Simulation summary

| compound | space group | method | cell volume per atom [Å^3/atom] |
|---|---|---|---|
| triclinic Al4Ga2InScO12 | P1 | MACE-MPA-0 (machine-learned potential) | 11.0 |